The B-P pair (interstitial B and P on Cu's site) in Cu (Fm-3m, No. 225) (supercell with 108 lattice sites) was studied in r2SCAN (remark: not checked against measurements; the lone B has another site of nearly the same energy; only an order of magnitude, with no vibrational entropy), where its log₁₀ K_pair at 100 °C (dilute-limit equilibrium ratio of pair concentration to the product of isolated-solute concentrations, all per host atom) equals 6.7 and its log₁₀ K_pair at 400 °C (dilute-limit equilibrium ratio of pair concentration to the product of isolated-solute concentrations, all per host atom) equals 4.0.